Simulation summary

With PET-MAD-S 1.6 (machine-learned potential), we obtain for platinum diantimonide (11-20) [P-3m1, No. 164] (thickness t = 9.8 Å) a surface energy of 0.88 J/m2.
Calculations on the (11-20) face of lead tin oxide PbSnO2 [R3m, No. 160] (thickness t = 3.8 Å) with HSE06@PBE yield a theoretical band gap of 2.97 eV.
With DFT (PBEsol), we obtain for the cadmium mercury telluride CdHgTe2 [Cm, No. 8] a formation energy of -0.27 eV/atom.
Calculations on Pt7Au intermetallic [Fm-3m, No. 225] with EAM (force field) yield a shear modulus (Hill average) of 52.41 GPa, a Young's modulus (Hill average) of 147.6 GPa, an elastic constant C11 of 316.9 GPa, an elastic constant C12 of 242.0 GPa, an elastic constant C44 of 65.67 GPa and a highest zone-centre vibration of the computed cell of 159.3 cm⁻¹.
With DFT-LDA, we obtain for Zr incorporated on the Bi sublattice in lithium niobium bismuth oxide Li2NbBiO6 [R3, No. 146] (1/4 substitution) a largest spin moment on one atom of 0.107 μB.
Calculations on Hg3S2Te [P3m1, No. 156] with DFT (PBE) yield a volume of 30.0 Å³/atom.
Calculations on β-TaNO (001) [P21/c, No. 14] (thickness t = 10.3 Å) with HSE06@PBE yield an ionization potential of 7.67 eV.
Calculations on NiAs-type chromium monotelluride (11-20) (thickness t = 8.1 Å) with DFT (PBEsol) yield a work function of 4.30 eV.
Calculations on orthorhombic manganese phosphide (001) (thickness t = 5.8 Å) with DFT (PBE) yield a work function of 5.03 eV.
With DFT (r2SCAN), we obtain for neutral Li in an interstitial position in yttrium scandium tantalum oxide YScTa2O8 [P2, No. 3] (supercell of 24 atoms) a largest shift of a host atom of 0.117 Å.
With PBE0@PBE, we obtain for Al4PAs3 [Pmm2, No. 25] a theoretical widest gap near the Fermi level of 2.588 eV and a theoretical gap between filled and empty levels of 2.588 eV.
Calculations on a (110) film of GaAs (about 10 Å thick, with N for the outermost As) with DFT (PBEsol) yield a work function of 4.78 eV.